Within PBE, BaLi$_2$GeS$_4$(100) [I$\bar{4}$2m] (film 16.7 angstroms in thickness) is found to have an EA of 4.0 eV.
Within PBEsol, 2H-Ge(10$\bar{1}$0) (hydrogen-terminated film, 3.5 Å thick) is found to have an EA of 3.4 eV.